With r2SCAN molecular dynamics, we obtain for one impact of a neutral 25 eV Kr atom on amorphous SiO2 with 1.4 free OH per nm² (incident along the normal, on a line that passes 0.34 Å from O 0.6 Å below the top and 1.46 Å from Si 1.2 Å below the top, slab at 0 K, depths below the host's highest atom, negative above it) (remark: the total energy wasn't well conserved; one trajectory, not a mean; a learned potential made the glass) a kinetic energy carried by the projectile 59.7 fs into the trajectory of 4.79 eV, a kinetic energy carried by the projectile 79.2 fs into the trajectory of 4.34 eV, a kinetic energy carried by the projectile 149.7 fs into the trajectory of 6.21 eV, a kinetic energy carried by the projectile 250.2 fs into the trajectory of 0.08 eV, a kinetic energy carried by the projectile 398.7 fs into the trajectory of 1.39 eV and a kinetic energy carried by the projectile 560.7 fs into the trajectory of 0.90 eV.